{"compound": "In2O3 in the amorphous state", "system": "O atom (bonded to 3 In; 3.14 Å from the defect) at an O vacancy (charge 0; the missing O was bonded to 4 In; nearest metals In at 1.9 Å, In at 2.1 Å, In at 2.3 Å, In at 2.8 Å and In at 3.9 Å)", "method": "r2SCAN", "remark": "not checked against measurements; a learned potential made the glass; the structure isn't a minimum in HSE06; it may ionize in a larger cell; with the core hole its sign may differ", "initial-state O 1s binding-energy shift (relative to its element's mean in the defect-free film) [eV]": -0.61, "initial-state O 1s binding-energy shift (relative to the same atom without the defect) [eV]": 0.09}
{"compound": "a-In-Ga-O (cation ratio In:Ga = 3:1)", "system": "O atom (bonded to 2 In and 1 Ga; 3.16 Å from the defect) at interstitial H (charge -1; as H on metal; nearest metals In at 1.8 Å, In at 2.1 Å, In at 2.3 Å, In at 2.8 Å and In at 3.5 Å)", "method": "r2SCAN", "remark": "not checked against measurements; a learned potential made the glass; usually not the lowest form at this charge; without the cell's charged background, about 0.2 eV higher per unit of positive charge; with the core hole its sign may differ", "initial-state O 1s binding-energy shift (relative to its element's mean in the defect-free film) [eV]": -0.03, "initial-state O 1s binding-energy shift (relative to the same atom without the defect) [eV]": 0.03}
{"compound": "amorphous Ga-Zn oxide (Ga:Zn = 1:5)", "system": "O atom (bonded to 5 Zn; 3.70 Å from the defect) at interstitial H (charge -1; as a hydroxyl; nearest metals Ga at 2.4 Å, Zn at 2.6 Å, Zn at 2.7 Å, Zn at 2.8 Å and Zn at 2.8 Å)", "method": "r2SCAN", "remark": "not checked against measurements; a learned potential made the glass; metals trap two of the electrons, and in HSE06 such forms are almost never as stable as charge +1; includes a lasting rearrangement of the glass; without the cell's charged background, about 0.2 eV higher per unit of positive charge; with the core hole its sign may differ", "initial-state O 1s binding-energy shift (relative to its element's mean in the defect-free film) [eV]": -0.46, "initial-state O 1s binding-energy shift (relative to the same atom without the defect) [eV]": -0.18}
{"compound": "amorphous multicomponent oxide with In, Ga and Zn cations in a mole ratio of 3:2:1", "system": "O atom (bonded to 4 In; 3.86 Å from the defect) at interstitial H (charge -1; as H on metal; nearest metals In at 1.8 Å, Ga at 1.9 Å, Ga at 2.3 Å, In at 2.6 Å and Ga at 3.7 Å)", "method": "r2SCAN", "remark": "not checked against measurements; a learned potential made the glass; usually not the lowest form at this charge; includes a lasting rearrangement of the glass; without the cell's charged background, about 0.2 eV higher per unit of positive charge; with the core hole its sign may differ", "initial-state O 1s binding-energy shift (relative to its element's mean in the defect-free film) [eV]": 0.04, "initial-state O 1s binding-energy shift (relative to the same atom without the defect) [eV]": -0.03}
{"compound": "a-In-Ga-O (cation ratio In:Ga = 1:2)", "system": "O atom (bonded to 3 Ga; 3.01 Å from the defect) at an O vacancy holding two H (charge +2; as one H on metal and a hydroxyl; the missing O was bonded to 1 In and 2 Ga; nearest metals Ga at 1.9 Å, In at 2.2 Å, Ga at 2.5 Å, Ga at 2.8 Å and Ga at 3.6 Å)", "method": "r2SCAN", "remark": "not checked against measurements; a learned potential made the glass; without the cell's charged background, about 0.2 eV higher per unit of positive charge; with the core hole its sign may differ", "initial-state O 1s binding-energy shift (relative to its element's mean in the defect-free film) [eV]": 0.84, "initial-state O 1s binding-energy shift (relative to the same atom without the defect) [eV]": 0.49}
{"compound": "amorphous In-Ga-Zn oxide (In:Ga:Zn = 2:1:3)", "system": "O atom (bonded to 1 In and 3 Zn; 2.87 Å from the defect) at an O vacancy holding two H (charge 0; as two H on metals; the missing O was bonded to 4 In; nearest metals In at 2.2 Å, In at 2.3 Å, In at 2.4 Å, In at 2.8 Å and Zn at 3.0 Å)", "method": "r2SCAN", "remark": "not checked against measurements; a learned potential made the glass; with the core hole its sign may differ", "initial-state O 1s binding-energy shift (relative to its element's mean in the defect-free film) [eV]": -0.74, "initial-state O 1s binding-energy shift (relative to the same atom without the defect) [eV]": -0.21}
{"compound": "amorphous multicomponent oxide with In, Ga and Zn cations in a mole ratio of 2:3:1", "system": "O atom (bonded to 3 Ga; 2.92 Å from the defect) at an O vacancy holding two H (charge +2; as one H on metal and a hydroxyl; the missing O was bonded to 2 In and 2 Ga; nearest metals Ga at 1.9 Å, Ga at 2.4 Å, In at 2.5 Å, In at 3.0 Å and In at 3.4 Å)", "method": "r2SCAN", "remark": "not checked against measurements; a learned potential made the glass; without the cell's charged background, about 0.2 eV higher per unit of positive charge; with the core hole its sign may differ", "initial-state O 1s binding-energy shift (relative to its element's mean in the defect-free film) [eV]": 0.87, "initial-state O 1s binding-energy shift (relative to the same atom without the defect) [eV]": 0.34}
{"compound": "amorphous In-Ga-Zn oxide (In:Ga:Zn = 2:1:2)", "system": "O atom (bonded to 2 Ga and 1 Zn; 3.43 Å from the defect) at an O vacancy with one H 3.5 Å away (charge -1; as H on metal; the missing O was bonded to 2 In and 1 Zn; the metals nearest to the vacant site are In at 1.6 Å, Zn at 1.7 Å, Zn at 1.8 Å, In at 3.6 Å and Zn at 4.0 Å)", "method": "r2SCAN", "remark": "not checked against measurements; a learned potential made the glass; metals trap two of the electrons, and in HSE06 such forms are almost never as stable as charge +1; without the cell's charged background, about 0.2 eV higher per unit of positive charge; with the core hole its sign may differ", "initial-state O 1s binding-energy shift (relative to its element's mean in the defect-free film) [eV]": 0.44, "initial-state O 1s binding-energy shift (relative to the same atom without the defect) [eV]": 0.00}
{"compound": "amorphous In-Ga-Zn oxide (In:Ga:Zn = 1:2:1)", "system": "O atom (bonded to 1 In, 1 Ga and 2 Zn; 2.84 Å from the defect) at interstitial H (charge -1; as H on metal; nearest metals Zn at 1.7 Å, Ga at 1.9 Å, Zn at 2.4 Å, Ga at 2.5 Å and In at 3.4 Å)", "method": "r2SCAN", "remark": "not checked against measurements; a learned potential made the glass; usually not the lowest form at this charge; without the cell's charged background, about 0.2 eV higher per unit of positive charge; with the core hole its sign may differ", "initial-state O 1s binding-energy shift (relative to its element's mean in the defect-free film) [eV]": 0.14, "initial-state O 1s binding-energy shift (relative to the same atom without the defect) [eV]": -0.04}
{"compound": "a-In-Zn-O (cation ratio In:Zn = 1:5)", "system": "O atom (bonded to 4 Zn; to 1 In and 3 Zn without the defect; 2.93 Å from the defect) at an O vacancy with one H 4.0 Å away (charge -1; as H on metal; the missing O was bonded to 4 Zn; the metals nearest to the vacant site are In at 1.9 Å, Zn at 2.0 Å, Zn at 2.0 Å, Zn at 2.0 Å and In at 3.2 Å)", "method": "r2SCAN", "remark": "not checked against measurements; a learned potential made the glass; it may ionize in a larger cell; metals trap two of the electrons, and in HSE06 such forms are almost never as stable as charge +1; without the cell's charged background, about 0.2 eV higher per unit of positive charge; with the core hole its sign may differ", "initial-state O 1s binding-energy shift (relative to its element's mean in the defect-free film) [eV]": 0.06, "initial-state O 1s binding-energy shift (relative to the same atom without the defect) [eV]": 0.07}
{"compound": "amorphous multicomponent oxide with In, Ga and Zn cations in a mole ratio of 10:1:1", "system": "O atom (bonded to 3 In; 3.74 Å from the defect) at interstitial H (charge +1; as a hydroxyl; nearest metals Zn at 2.5 Å, In at 2.8 Å, In at 2.9 Å, In at 2.9 Å and In at 3.0 Å)", "method": "r2SCAN", "remark": "not checked against measurements; a learned potential made the glass; without the cell's charged background, about 0.2 eV higher per unit of positive charge; with the core hole its sign may differ", "initial-state O 1s binding-energy shift (relative to its element's mean in the defect-free film) [eV]": -0.43, "initial-state O 1s binding-energy shift (relative to the same atom without the defect) [eV]": 0.23}
{"compound": "amorphous multicomponent oxide with In, Ga and Zn cations in a mole ratio of 5:1:3", "system": "O atom (bonded to 2 In and 3 Zn; to 1 In and 3 Zn without the defect; 3.26 Å from the defect) at interstitial H (charge -1; as H on metal; nearest metals Zn at 1.7 Å, In at 1.9 Å, Zn at 2.6 Å, In at 3.2 Å and In at 3.3 Å)", "method": "r2SCAN", "remark": "not checked against measurements; a learned potential made the glass; usually not the lowest form at this charge; includes a lasting rearrangement of the glass; without the cell's charged background, about 0.2 eV higher per unit of positive charge; with the core hole its sign may differ", "initial-state O 1s binding-energy shift (relative to its element's mean in the defect-free film) [eV]": -0.19, "initial-state O 1s binding-energy shift (relative to the same atom without the defect) [eV]": -0.14}
{"compound": "a-InGaZnO4 cooled at a rate of 3 × 10¹² K/s", "system": "O atom (bonded to 2 In and 1 Zn; 3.64 Å from the defect) at an O vacancy with one H 2.3 Å away (charge -1; as H on metal; the missing O was bonded to 2 In and 1 Ga; the metals nearest to the vacant site are Ga at 1.4 Å, In at 1.8 Å, In at 2.2 Å, Ga at 3.3 Å and Zn at 3.5 Å)", "method": "r2SCAN", "remark": "not checked against measurements; a learned potential made the glass; metals trap two of the electrons, and in HSE06 such forms are almost never as stable as charge +1; without the cell's charged background, about 0.2 eV higher per unit of positive charge; with the core hole its sign may differ", "initial-state O 1s binding-energy shift (relative to its element's mean in the defect-free film) [eV]": -0.47, "initial-state O 1s binding-energy shift (relative to the same atom without the defect) [eV]": -0.02}
{"compound": "amorphous multicomponent oxide with In, Ga and Zn cations in a mole ratio of 1:3:6", "system": "O atom (bonded to 4 Zn; 3.34 Å from the defect) at interstitial H (charge +1; as a hydroxyl; nearest metals Zn at 2.5 Å, Ga at 2.7 Å, In at 2.8 Å, Zn at 3.0 Å and Zn at 3.1 Å)", "method": "r2SCAN", "remark": "not checked against measurements; a learned potential made the glass; without the cell's charged background, about 0.2 eV higher per unit of positive charge; with the core hole its sign may differ", "initial-state O 1s binding-energy shift (relative to its element's mean in the defect-free film) [eV]": 0.36, "initial-state O 1s binding-energy shift (relative to the same atom without the defect) [eV]": 0.09}
{"compound": "Ga2O3 in the amorphous state", "system": "O atom (bonded to 3 Ga; 3.29 Å from the defect) at an O vacancy (charge +2; the missing O was bonded to 3 Ga; nearest metals Ga at 1.6 Å, Ga at 2.1 Å, Ga at 2.2 Å, Ga at 3.1 Å and Ga at 3.3 Å)", "method": "r2SCAN", "remark": "not checked against measurements; a learned potential made the glass; includes a lasting rearrangement of the glass; without the cell's charged background, about 0.2 eV higher per unit of positive charge; with the core hole its sign may differ", "initial-state O 1s binding-energy shift (relative to its element's mean in the defect-free film) [eV]": 0.29, "initial-state O 1s binding-energy shift (relative to the same atom without the defect) [eV]": -0.27}
{"compound": "amorphous In-Ga-Zn oxide (In:Ga:Zn = 4:1:1)", "system": "O atom (bonded to 2 In, 1 Ga and 1 Zn; 3.94 Å from the defect) at interstitial H (charge +1; as a hydroxyl; nearest metals Zn at 2.4 Å, Ga at 2.5 Å, In at 2.6 Å, In at 2.8 Å and In at 2.9 Å)", "method": "r2SCAN", "remark": "not checked against measurements; a learned potential made the glass; without the cell's charged background, about 0.2 eV higher per unit of positive charge; with the core hole its sign may differ", "initial-state O 1s binding-energy shift (relative to its element's mean in the defect-free film) [eV]": 0.09, "initial-state O 1s binding-energy shift (relative to the same atom without the defect) [eV]": 0.15}